When BiFeO2S (P4mm) (+4.5% uniaxial strain along [110]) is calculated with r2SCAN+rVV10, the magnetic moment is 0.00 Bohr magnetons per atom.